First-principles data

compound  symmetry  case  method  remark  result
Zn₁₂NaK₃O₁₄  #6  -  r2SCAN+rVV10  -  crystal density 5.01 g/cm³; energy relative to competing phases 14 meV per atom; cohesive energy 3.76 eV per atom
SiHSeF  #6  -  hybrid DFT (HSE06)  -  calculated lowest direct bandgap 4.88 eV; calculated Eg^SOC 4.35 eV
Cr₁₈Si₅O₃₃(CH₃)₅(BO₃)  #143  -  r2SCAN+U+rVV10  -  layer exfoliation energy 6.2 meV/Å^2
PdTe₃  #164  -  DFT (r2SCAN)  -  volume per atom 27 Å³ per atom
In₂BaSiSe₂S₄  #144  (112̄0) face, against: water  HSE06, as a correction to r2SCAN+rVV10  -  ionisation energy calculated with HSE06 6.34 eV; HSE06 electron affinity 3.32 eV
MgMnSc4S8  F-43m  (110) surface  DFT (r2SCAN)  on (110), next to Mn, S and Sc  E_ads(dissociated H₂, adjacent fragments, r2SCAN) 0.80 eV
Mg2RhB6  Pbam  neutral Mg vacancy  DFT (r2SCAN)  -  change in net magnetic moment per vacancy 0.00 μ_B
SnNi₄Ge  #11  -  DFT (r2SCAN)  -  crystal density 9.33 g/cm³; energy relative to competing phases 74 meV per atom; cohesive energy 4.46 eV per atom; DOS at the Fermi level 0.54 per eV per atom
Bi₂SCl₄  #46  -  r2SCAN+D4  -  magnetic moment 0.0 μB per atom
AlLi₅F₈  #26  -  DFT (r2SCAN)  -  rigidity modulus 30 GPa; tensile modulus 76 GPa
Mg₂PN₃  #9  (001) face  DFT (r2SCAN)  may be polar  E_surf 2.1 J m-2
Sc3ON2  Immm  -  r2SCAN, for its lowest face  -  surface energy 1.39 J m-2; work function 1.50 eV
AlLi₅HF₇  #198  -  DFT (r2SCAN)  -  magnetic moment 0.0 μB per atom
Sr3BeO4  R-3c  -  hybrid DFT (HSE06)  -  calculated VBM–CBM gap 4.8 eV
TcMoW₂TaO₁₅  #2  -  hybrid DFT (HSE06)  -  calculated lowest direct bandgap 2.62 eV
Ba₃HgP₈F₄₈  #38  -  DFT (r2SCAN)  -  heat of formation -3.0 eV per atom
MoTaTe₃I  #53  -  the single-layer tool (HSE06, on r2SCAN+rVV10's structure)  -  Eg (HSE06, freestanding monolayer) 1.42 eV
Sn₂Ta₃B₄  #71  -  DFT (r2SCAN)  -  magnetic moment 0.0 μB per atom
K₂SbOF₅  #8  -  hybrid DFT (HSE06)  -  calculated lowest direct bandgap 5.07 eV; calculated Eg^SOC 5.03 eV
SrB₂O₄ (strontium metaborate)  #60  -  DFT (r2SCAN)  -  bulk modulus K 76 GPa
Ge3SiO8  P3221  (20-21) surface  DFT (r2SCAN)  -  valence band maximum below the vacuum level 7.8 eV
Ta₄Mg₃O₁₂F₂  #14  -  DFT (r2SCAN)  -  volume per atom 11 Å³ per atom
TiTl₂F₆  #164  (202̄1) face  r2SCAN+U+rVV10  -  E_surf 0.3 J m-2
PbW₁₂V  #139  -  DFT (r2SCAN)  the magnetic order is undecided  magnetic moment 0.1 μB per atom